formula & symmetry & method & tantalum 5d density of states at the Fermi energy per eV per tantalum atom & nickel 3d density of states at the Fermi energy per eV per nickel atom & iridium 5d density of states at the Fermi energy per eV per iridium atom & aluminum 3p density of states at the Fermi energy per eV per aluminum atom \\
\hline
TaNiIrAl & F-43m & r²SCAN & 0.68 & 1.10 & 0.35 & 0.21 \\